Computed values

According to HSE06 on r²SCAN geometries, InGaZnO4 in the R3m structure with 25% Sb occupancy of the Ga positions (dopant density 3.1×10²¹ cm⁻³) (crystalline, Ga and Zn in distinct layers, ordered neutral dopants, lattice constants fixed at pristine r2SCAN values, dopant site symmetry m, SOC neglected) (remark: not checked against measurements) has a dopant scattering potential for electrons (rms matrix element times cell volume, between states 1.12 Å⁻¹ apart and 2.69 eV from the band edge) of 74 eV Å³.

According to HSE06 on r²SCAN geometries, cubic SrTiO3 (Pm-3m) doped with Sn on 12.5% of the Ti sites (2.1×10²¹ cm⁻³) (periodically repeated neutral dopants, lattice constants fixed at the undoped r2SCAN values, no SOC) (remark: not checked against measurements; forms that distort the whole host were lower) has a dopant scattering potential for electrons (rms matrix element times cell volume, between states 0.80 Å⁻¹ apart and 0.09 eV from the band edge) of 160 eV Å³.

According to TASK on r²SCAN geometries, bulk BP (F-43m) in which 1.56% of the boron sites are occupied by carbon (impurity density 6.7×10²⁰ cm⁻³) (periodically repeated neutral dopants, lattice constants fixed at the undoped r2SCAN values, no SOC) (remark: not checked against measurements) has a dopant scattering potential for electrons (rms matrix element times cell volume, between states 0.69 Å⁻¹ apart and 0.04 eV from the band edge) of 76 eV Å³.

According to HSE06 on r²SCAN geometries, hexagonal wurtzite CdS (P6₃mc) containing 5.5×10²⁰ Ga per cm³ on Cd sites, 2.78% of them (neutral dopants in a periodic supercell, lattice constants fixed at the undoped r2SCAN+rVV10 values, without SOC) (remark: not checked against measurements) has a dopant scattering potential for electrons (rms matrix element times cell volume, between states 0.47 Å⁻¹ apart and 0.85 eV from the band edge) of 170 eV Å³.